Task: estimate the LAK on r²SCAN geometries result for an O atom (bonded to 2 In, 1 Ga and 1 Zn; 3.77 Å from the defect) at an O vacancy holding one H (charge +1; as H on metal; the missing O was bonded to 1 In, 1 Ga and 1 Zn; nearest metals In at 1.9 Å, Ga at 2.3 Å, Zn at 2.4 Å, In at 2.8 Å and In at 3.4 Å) in amorphous InGaZnO4 (a-InGaZnO4) (remark: such values missed their lab check; a learned potential made the glass).
Answer: C_Q(¹⁷O) -1.98 MHz